First-principles data

A (10-11) film of Au4InGa2 (about 11 Å thick (on the ordered crystal's own axes), with Sn for the outermost Ga) was studied in HSE06, where its theoretical bandgap energy equals 0.00 eV. Within optB86b-vdW, Pt2Se3Te in P2/m is found to have a density of states within about 0.4 eV of the Fermi energy of 0.309 states/eV per atom. An ultrathin sheet of SnHfS4 in P21/m (number of layers: 1) was studied in TASK, where its electron affinity equals 4.85 eV. Within r2SCAN+D3(BJ), a sheet of AgNCO in P21/m (2 layers) is found to have an ionization energy of 7.51 eV. Within r²SCAN, a (0 0 1) slab of MoUC2 in Pnma (slab thickness = 5.5 Å) is found to have a surface formation energy of 3.09 J m⁻². A substitutional Hf impurity at the Nb site (Hf_Nb) (next to 8 Nb) in RuNb3 in Fm-3m (1/24 substitution) was studied in HSE06, where its density of states within about 0.4 eV of the Fermi energy equals 0.524 states/eV per atom. Ni3Fe2Mn in C2/m was studied in PBEsol+DMFT, where its largest local d moment surviving at long times in the paramagnet equals 3.368 μ_B and its maximum short-time (τ = 0) d-shell moment equals 3.569 μ_B. The (010) surface of Ca2Ni in Pnma (7.9 Å film) was studied in r²SCAN, where its density of states within about 0.2 eV of the Fermi energy equals 0.790 states/eV per atom.